First-principles data

Calculations on GeTe2 [Pbcn] (+4.5% shear strain between [100] and [001]) with DFT (LDA) yield an energy difference ΔE with respect to the unstrained lattice of 3.986 meV/atom and a shear stress τ of 1.024 GPa. With DFT (r2SCAN), we obtain for BCuS2 [#122] (+1% strain along the [110] axis, no transverse cell relaxation) an energy difference ΔE with respect to the unstrained lattice of 1.002 meV/atom and a uniaxial stress (tension positive) of 2.263 GPa. Calculations on Mg3N2 [#167] (+1% uniaxial deformation along [0001]) with PET-MAD-S 1.6+D3(BJ) (machine-learned potential) yield an energy difference ΔE with respect to the unstrained lattice of 0.674 meV/atom and a uniaxial stress (tension positive) of 1.871 GPa. Calculations on ScZnRhO4 [Imma] (+0.75% biaxial strain in the (100) plane) with DFT-PBEsol yield an energy difference ΔE with respect to the unstrained lattice of 0.957 meV/atom and an average of the two in-plane principal stresses (tension taken as positive) of 1.828 GPa. With rigid-ion Morse (force field), we obtain for ordered Mg0.5Zn0.5O [#164] (+1% strain along the [0001] axis, no transverse cell relaxation) an energy difference ΔE with respect to the unstrained lattice of 0.949 meV/atom and a uniaxial stress (tension positive) of 3.260 GPa. With DFT (r2SCAN), we obtain for SnS2 [Fd-3m] (+3.6% shear strain between [001] and [110]) an energy difference ΔE with respect to the unstrained lattice of 3.695 meV/atom and a shear stress τ of 1.389 GPa. Calculations on Pb2Ge2STe3 [R3m] (+1.2% biaxial strain in the (0001) plane) with PET-OMat-S (machine-learned potential) yield an energy difference ΔE with respect to the unstrained lattice of 1.582 meV/atom and an average of the two in-plane principal stresses (tension taken as positive) of 0.665 GPa. With DFT (r2SCAN), we obtain for ordered CsSnCl2.5I0.5 [#38] (biaxial ε∥ = -1%, (001) plane) an energy difference ΔE with respect to the unstrained lattice of 1.232 meV/atom and an average of the two in-plane principal stresses (tension taken as positive) of -0.538 GPa. Calculations on K2HgSnSe4 [I-42m] (+3% biaxial strain in the (001) plane) with DFT-PBEsol yield an energy difference ΔE with respect to the unstrained lattice of 6.968 meV/atom and an average of the two in-plane principal stresses (tension taken as positive) of 1.253 GPa. Calculations on ordered Mg0.4Cd0.4Hg0.2Te [#44] (biaxial ε∥ = -0.8%, (100) plane) with DFT (r2SCAN) yield an energy difference ΔE with respect to the unstrained lattice of 0.858 meV/atom and an average of the two in-plane principal stresses (tension taken as positive) of -0.499 GPa. Calculations on ordered Sr0.25Ca0.75S [#123] (+1.5% strain along the [110] axis, no transverse cell relaxation) with DFT (r2SCAN) yield an energy difference ΔE with respect to the unstrained lattice of 2.113 meV/atom and a uniaxial stress (tension positive) of 1.789 GPa. With DFT-PBEsol, we obtain for HfN2OTi [#107] ((110)-plane biaxial strain: +1.6%, cell clamped out of plane) an energy difference ΔE with respect to the unstrained lattice of 9.819 meV/atom and an average of the two in-plane principal stresses (tension taken as positive) of 6.381 GPa. With DFT (r2SCAN), we obtain for Br4InKRb2 [#10] (-1% uniaxial deformation along [001]) an energy difference ΔE with respect to the unstrained lattice of 0.152 meV/atom and a uniaxial stress (tension positive) of -0.123 GPa. With r²SCAN+D3(BJ)+SOC, we obtain for weberite-type La3O7Ta (+0.5% uniaxial deformation along [100]) an energy difference ΔE with respect to the unstrained lattice of 0.209 meV/atom and a uniaxial stress (tension positive) of 0.907 GPa. With DFT (r2SCAN), we obtain for CN4Sn2 [#41] (+2.4% uniaxial deformation along [001]) an energy difference ΔE with respect to the unstrained lattice of 2.982 meV/atom and a uniaxial stress (tension positive) of 2.120 GPa. With optB88-vdW, we obtain for ilmenite-type ZnSnO3 [R-3] (+3.6% uniaxial strain along [0001]) an energy difference ΔE with respect to the unstrained lattice of 7.430 meV/atom and a uniaxial stress (tension positive) of 5.815 GPa. Calculations on B2GaN2P [#119] (biaxial ε∥ = -1.2%, (001) plane) with PET-OMat-S (machine-learned potential) yield an energy difference ΔE with respect to the unstrained lattice of 3.276 meV/atom and an average of the two in-plane principal stresses (tension taken as positive) of -4.550 GPa. With vdW-DF2, we obtain for wurtzite InN [P63mc] (-0.8% uniaxial strain along [11-20]) an energy difference ΔE with respect to the unstrained lattice of 0.512 meV/atom and a uniaxial stress (tension positive) of -1.094 GPa. With DFT (r2SCAN), we obtain for RbCdCl3 [P63/mmc] (+0.75% biaxial strain in the (10-10) plane) an energy difference ΔE with respect to the unstrained lattice of 0.365 meV/atom and an average of the two in-plane principal stresses (tension taken as positive) of 0.264 GPa. With CHGNet 0.3.0 (machine-learned potential), we obtain for beta′-MoO3 (biaxial ε∥ = +2%, (001) plane) (remark: doubtful) an energy difference ΔE with respect to the unstrained lattice of 0.675 meV/atom and an average of the two in-plane principal stresses (tension taken as positive) of 0.818 GPa. With DFT-PBEsol, we obtain for C2CuNa [#123] (biaxial ε∥ = +1%, (110) plane) an energy difference ΔE with respect to the unstrained lattice of 2.600 meV/atom and an average of the two in-plane principal stresses (tension taken as positive) of 2.397 GPa. With rigid-ion Morse (force field), we obtain for MgO [Fm-3m] (-2% uniaxial strain along [001]) an energy difference ΔE with respect to the unstrained lattice of 3.124 meV/atom and a uniaxial stress (tension positive) of -5.434 GPa. With DFT-PBEsol, we obtain for Mo4W5 [P-3m1] (+4.5% shear strain between [1-100] and [0001]) (remark: doubtful) an energy difference ΔE with respect to the unstrained lattice of 15.52 meV/atom. Calculations on Pb3Sn2SeTe4 [I4mm] (+1.2% uniaxial strain along [100]) with DFT (r2SCAN) yield an energy difference ΔE with respect to the unstrained lattice of 0.747 meV/atom and a uniaxial stress (tension positive) of 0.610 GPa.